Computed values

diamond-cubic germanium, vacancy–F defect pair (V(Ge)–Fᵢ), at the measured lattice, charge -2, spin 1/2, about C1 symmetry, nucleus: Ge with 3 Ge at 2.46 to 2.52 Å and 1 F at 2.60 Å, with the most spin / HSE06 hybrid DFT (remark: probably depends on the cell's size; sensitive to the k-mesh; the isotropic part lacks core polarization) / isotropic ⁷³Ge hyperfine coupling a: -234 MHz / axial ⁷³Ge hyperfine coupling b (A∥ = a + 2b): -9.61 MHz
zinc-blende Si₀.₅Ge₀.₅, P–vacancy defect pair (P(Si)–V(Si)), an ordered alloy, charge 0, spin 1/2, about C1 symmetry, nucleus: Ge with 3 Si at 2.40 to 2.41 Å, with the most spin / DD-PBE0 on HSE06 geometries (remark: the ground state is unsure; the isotropic part lacks core polarization) / isotropic ⁷³Ge hyperfine coupling a: -158 MHz / axial ⁷³Ge hyperfine coupling b (A∥ = a + 2b): -16.1 MHz
α-quartz germanium(IV) oxide (space group P3₁21), O vacancy, charge +1, spin 1/2, about C1 symmetry, nucleus: Ge with 4 O at 1.74 to 1.75 Å, 3.18 Å from the atom with the most spin / DD-PBE0 on HSE06 geometries (remark: this charge is never the stable one; the isotropic part lacks core polarization) / isotropic ⁷³Ge hyperfine coupling a: -22.8 MHz / axial ⁷³Ge hyperfine coupling b (A∥ = a + 2b): -1.13 MHz